DFT results

| Crystal | Symmetry | System | Functional | Result |
|---|---|---|---|---|
| InTa2C | P63/mmc | - | r2SCAN | magnitude of the In quadrupole coupling constant 364 MHz; highest nuclear quadrupole resonance frequency of indium 60.6 MHz; electric field gradient V_zz at C 0.16 ×10²¹ V/m²; η_Q(C) 0.00 |
| VAlIn2O6 | R3 | - | r2SCAN+U | bulk/shear modulus ratio 2.58; longitudinal sound velocity 6.86 km s⁻¹; transverse acoustic velocity 3.47 km s⁻¹; average speed of sound 3.89 km s⁻¹; Θ_D 525 K; κ_min 1.6 W/m·K |
| AlCu2Hf2 | P4/mbm | - | r2SCAN | n(Hf 5d) per atom summed over filled states 3.1; occupied Hf 5d band center relative to the Fermi level -2.32 eV; n(Cu 3d) per atom summed over filled states 9.6; occupied Cu 3d band center relative to the Fermi level -3.91 eV; n(Al 3p) per atom summed over filled states 2.7; occupied Al 3p band center relative to the Fermi level -2.82 eV |
| CrLi4AsO6 | C2 | - | r2SCAN+U | magnitude of the As quadrupole coupling constant 9.24 MHz; highest nuclear quadrupole resonance frequency of arsenic 4.84 MHz |
| HfYLa2N4 | P2/m | - | r2SCAN | bare Drude plasma energy 4.31 eV; unscreened plasma energy (minimum over polarisation directions) 4.18 eV; energy of the lowest plasmon mode 1.50 eV; transparency bandwidth above the plasmon resonance 0.35 eV; percentage of solar radiation absorbed by an opaque slab 59 %; daylight transmittance of a 10 nm film 69 % |
| BiBa4SbO | Cmcm | - | r2SCAN+rVV10 | n(Sb 5s) per atom summed over filled states 1.8; occupied Sb 5s band center relative to the valence band maximum -7.88 eV; n(Sb 5p) per atom summed over filled states 4.9; occupied Sb 5p band center relative to the valence band maximum -1.08 eV; n(O 2p) per atom summed over filled states 5.3; occupied O 2p band center relative to the valence band maximum -2.81 eV |
| CaMg2S3O12 | P63/m | - | r2SCAN | electric field gradient V_zz at Ca -5.33 ×10²¹ V/m²; η_Q(Ca) 0.00; magnitude of the Ca quadrupole coupling constant 5.26 MHz; highest nuclear quadrupole resonance frequency of calcium 1.13 MHz; electric field gradient V_zz at Mg 0.038 ×10²¹ V/m²; η_Q(Mg) 0.00 |
| Al3MgBa2Ge4 | P-4m2 | - | r2SCAN | density of states at the Fermi energy 0.27 per eV per atom |
| SrBa3Sb2O9 | P-1 | antimony-121 Mössbauer spectra | r2SCAN | average Mössbauer isomer shift (IS) referenced to InSb 7.64 mm/s |
| TiHfBa2S6 | Fm-3m | - | r2SCAN | distance between the nearest titanium and sulfur atoms 2.41 Å; distance between the nearest hafnium and sulfur atoms 2.50 Å; distance between the nearest barium and sulfur atoms 3.47 Å |
| YbCsP2O7 | P21/c | - | r2SCAN | n(P 3p) per atom summed over filled states 1.1; occupied P 3p band center relative to the valence band maximum -5.37 eV; n(O 2p) per atom summed over filled states 5.0; occupied O 2p band center relative to the valence band maximum -2.96 eV |
| RuBr3 | P63/mcm | - | r2SCAN+rVV10 | plasma energy 1.95 eV; rms electron group velocity at E_F 2.45 ×10⁵ m/s; product of resistivity and mean free path 36.6 ×10⁻¹⁶ Ω m²; lowest free-carrier plasma energy 0.88 eV; ω_p,max 3.14 eV; resistivity × MFP along the best axis 16.3 ×10⁻¹⁶ Ω m² |